Computed values

Li3PS2Se2 [P-42_1m] (Cmm2-ordered, unlike-pair fraction 29%) was studied in r2SCAN+SOC (remark: doubtful: it includes the strain energy of another functional's geometry), where its E − E(Fmm2 ordering) equals -21.45 meV atom⁻¹.
Ga2Al2Sb3As [Amm2] was studied in PBE+D3 (remark: doubtful: it includes the strain energy of another functional's geometry), where its E − E(Fmm2 ordering) equals -1.186 meV atom⁻¹.